Calculations on an O atom (bonded to 1 In, 1 Ga and 1 Zn at 1.80 to 2.18 Å) in a-InGaZnO4 (melt-quench model no. 2, without defects) with r2SCAN with semicore states (remark: such values missed their lab check; a learned potential made the glass) yield a nuclear quadrupole coupling constant C_Q of ¹⁷O of 5.60 MHz.

With r2SCAN meta-GGA, we obtain for an O atom (bonded to 1 In and 2 Ga at 1.84 to 2.14 Å) in amorphous indium gallium zinc oxide with an atomic ratio of In:Ga:Zn = 2:2:1 (melt-quench model no. 4, without defects) (remark: such values missed their lab check; a learned potential made the glass) a nuclear quadrupole coupling constant C_Q of ¹⁷O of 5.54 MHz and an asymmetry ηQ of the quadrupole coupling tensor of 0.53.

Calculations on an O atom (bonded to 2 In, 1 Ga and 1 Zn at 1.94 to 2.32 Å) in amorphous indium gallium zinc oxide with an atomic ratio of In:Ga:Zn = 2:1:1 (melt-quench model no. 1, without defects) with r2SCAN with semicore states (remark: such values missed their lab check; a learned potential made the glass) yield a nuclear quadrupole coupling constant C_Q of ¹⁷O of 2.36 MHz.